First-principles data

1,2,4-triazole adsorbed on hydroxylated monoclinic ZrO2(-111), with 4.5 bridging OH per nm², coverage 0.75 per nm², intact by HSE06-D3//r2SCAN+rVV10 (remark: not checked against measurements) → adsorption energy (negative if bound) -1.50 eV
SiBr₃N(CH₃)₂ on the Si-terminated (101̄2) surface of NbSi₂ by r2SCAN+rVV10//rev-vdW-DF2 (remark: the same calculation in rev-vdW-DF2 missed its lab check) → adsorption energy (negative if bound) -0.80 eV, formation energy (against CH4(g), NH3(g), SiH4(g), HBr(g) and H2(g)) -1.66 eV
SiH₂I₂ on Si-terminated RhSi(011) (MnP prototype, axes b < a < c) by rev-vdW-DF2 (remark: this method missed its lab check; some starts fell apart, so it may be short-lived) → adsorption energy (negative if bound) -0.77 eV, formation energy (against HI(g), SiH4(g) and H2(g)) -2.11 eV
dimethylaluminum chloride on clean In₀.₅Ga₀.₅As(110), coverage 0.69 per nm², intact by RPA@PBEsol//r2SCAN+rVV10 (remark: not checked against measurements; the alloy is an ordered stand-in; counts from the monomer, though the vapour can be largely dimers) → adsorption energy (negative if bound) -1.43 eV
CH3OH adsorbed on Si-terminated C49-TiSi2(021) (axes a < c < b) by optB88-vdW//rev-vdW-DF2 (remark: the same calculation in rev-vdW-DF2 missed its lab check) → adsorption energy (negative if bound) -0.52 eV, formation energy (against CH4(g), H2O(g) and H2(g)) 0.63 eV
MeSH adsorbed on α-quartz SiO2(0001) with 9.7 geminal silanols per nm², coverage 0.70 per nm², intact by HSE06-D3//r2SCAN+rVV10 (remark: the same calculation in r2SCAN+rVV10 missed its lab check) → adsorption energy (negative if bound) -0.40 eV
hexafluorobutadiene adsorbed on bare rutile TiO2(110), coverage 0.87 per nm², intact by RPBE-D3//r2SCAN+rVV10 (remark: not checked against measurements; the gap nearly closes, so it's sensitive to the cell and method; depends on the slab's thickness) → adsorption energy (negative if bound) -0.65 eV
H2S adsorbed on bare Ru(10-10), coverage 1.09 per nm², intact by rev-vdW-DF2 (remark: the same calculation in r2SCAN+rVV10 missed its lab check; at best metastable, as a reacted form is lower in r2SCAN+rVV10) → adsorption energy (negative if bound) -1.45 eV
acetone adsorbed on Si(100)-(2×1), with one Cl on each dimer atom, coverage 0.85 per nm², intact by RPBE-D3//r2SCAN+rVV10 (remark: not checked against measurements; at best metastable, as a reacted form is lower in r2SCAN+rVV10) → adsorption energy (negative if bound) -0.24 eV
adsorbed IrH(PF₃)₄ on Ir(111) with preadsorbed CO at 5.6 per nm², 1.61 nm² cell by rev-vdW-DF2 (remark: this method missed its lab check on clean surfaces; an adsorbed state may be short-lived) → adsorption energy (negative if bound) -0.54 eV, change in adsorption energy from the clean surface (positive if weaker) 0.11 eV
N₂O/Cu(111), clean surface, coverage 1.14 per nm², intact by vdW-DF2 (remark: the same calculation in r2SCAN+rVV10 missed its lab check; at best metastable, as a reacted form is lower in r2SCAN+rVV10) → adsorption energy (negative if bound) -0.16 eV
SiCl₄ adsorbed on hydroxylated rutile SnO₂(110), with 4.7 terminal OH and 4.7 bridging OH per nm², coverage 0.78 per nm², intact by r2SCAN+rVV10 (remark: not checked against measurements; depends on the slab's thickness) → adsorption energy (negative if bound) -0.46 eV
N₂H₄ adsorbed on the Mo(110)(2×1)-O surface with O in threefold hollows at 1/2 ML, coverage 0.89 per nm², intact by vdW-DF2 (remark: not checked against measurements) → adsorption energy (negative if bound) -1.18 eV
O₃ adsorption complex on fully NH-terminated TiN(111), the NH sitting in the following N layer positions, coverage 1.08 per nm², intact by vdW-DF2 (remark: not checked against measurements; an idealized termination; at best metastable, as a reacted form is lower in r2SCAN+rVV10; a bond of the surface opens) → adsorption energy (negative if bound) -3.51 eV
adsorbed H₂ on Si/Ti-terminated Ti₅Si₃(0001) by RPBE//rev-vdW-DF2 (remark: the same calculation in rev-vdW-DF2 missed its lab check; the program warned about an electronic state) → adsorption energy (negative if bound) -0.17 eV
SiCl₂I₂ adsorbed at the Ni-terminated (100) face of δ-Ni₂Si, with axes b < a < c by rev-vdW-DF2 (remark: this method missed its lab check; some starts fell apart, so it may be short-lived) → adsorption energy (negative if bound) -1.69 eV, formation energy (against HCl(g), SiH4(g), HI(g) and H2(g)) -4.55 eV
MnCp2 adsorbed on hydroxylated α-Al2O3(0001), with 15.3 bridging OH per nm², coverage 0.73 per nm², intact by ωB97M-V//r2SCAN+rVV10 (remark: not checked against measurements) → adsorption energy (negative if bound) -0.81 eV
CH₃N(CH₃)CHCH₂* on NiSi(010) (Ni/Si termination, cell with b < a < c) by RPBE//rev-vdW-DF2 (remark: the same calculation in rev-vdW-DF2 missed its lab check) → adsorption energy (negative if bound) -0.72 eV, formation energy (against CH4(g), NH3(g) and H2(g)) 4.33 eV
AlCl on W(110) by optB88-vdW//rev-vdW-DF2 (remark: the same calculation in rev-vdW-DF2 missed its lab check) → adsorption energy (negative if bound) -2.75 eV, formation energy (against Al(s), HCl(g) and H2(g)) -2.55 eV
pyridine adsorbed on hydroxylated bixbyite In2O3(111), with 3.4 bridging OH per nm², coverage 0.56 per nm², intact by r2SCAN+rVV10 (remark: not checked against measurements) → adsorption energy (negative if bound) -1.18 eV
Mo(N(CH3)2)4 adsorbed on Mo/Si-terminated tetragonal MoSi2(110) by RPBE//rev-vdW-DF2 (remark: the same calculation in rev-vdW-DF2 missed its lab check) → adsorption energy (negative if bound) -0.61 eV, formation energy (against Mo(s), CH4(g), NH3(g) and H2(g)) 10.33 eV
AlMe2(OiPr) adsorbed on fluorinated monoclinic HfO2(-111), with 18.3 F per nm², coverage 0.76 per nm², intact by RPBE-D3//r2SCAN+rVV10 (remark: not checked against measurements; counts from the monomer, though the vapour can be largely dimers; the surface is metastable, as it has a lower form; a bond of the surface opens) → adsorption energy (negative if bound) -2.46 eV
MeOH adsorbed on bare Si0.5Ge0.5(100), with buckled dimers (p(2×2)), coverage 0.82 per nm², intact by r2SCAN+rVV10 (remark: this method missed its lab check; one random arrangement of the alloy) → adsorption energy (negative if bound) -1.18 eV
Hf(OEt)4 adsorbed on bare β-Mo2N(001), coverage 0.69 per nm², intact by vdW-DF2 (remark: the same calculation in r2SCAN+rVV10 missed its lab check; counts from the monomer, though the vapour can be largely dimers; the surface is metastable, as it has a lower form) → adsorption energy (negative if bound) -3.01 eV